Computed values

## monoclinic Al7BN8 [#8], substitutional barium impurity at the boron site, an ordered alloy
DD-RSH-CAM results
remark: this charge state isn't settled
Ba–N nearest-neighbour bond length for charge 0: 2.40 Å
distance of the Ba atom from the lattice site, charge 0: 0.08 Å
Ba–N nearest-neighbour bond length for charge -1: 2.47 Å
distance of the Ba atom from the lattice site, charge -1: 0.06 Å

## orthorhombic Ta3N5, substitutional barium impurity at the tantalum site, on the 4c site with 6 N neighbours at a mean 2.08 Å
HSE06 results
Ba–N nearest-neighbour bond length for charge +1: 2.62 Å
distance of the Ba atom from the lattice site, charge +1: 0.80 Å
Ba–N nearest-neighbour bond length for charge -3: 2.41 Å
distance of the Ba atom from the lattice site, charge -3: 2.03 Å